Compound  Space group  Case  Theory  HSE06 electron injection barrier from silicon at the most stable face [eV]  HSE06 valence band offset Ev(Si) − Ev(material) for the most stable surface [eV]  min(CBO, VBO) vs. Si (HSE06) [eV]
KSrBiB2O6  P21/m, monoclinic  (11-2) slab, against: Si  band alignment (HSE06, as a correction to r2SCAN+rVV10)  3.25  -0.23  -0.23
Cd2O2H2ClF  Pmc21, orthorhombic  (010) slab, against: Si  band alignment (HSE06, as a correction to r2SCAN+rVV10)  0.41  2.57  0.41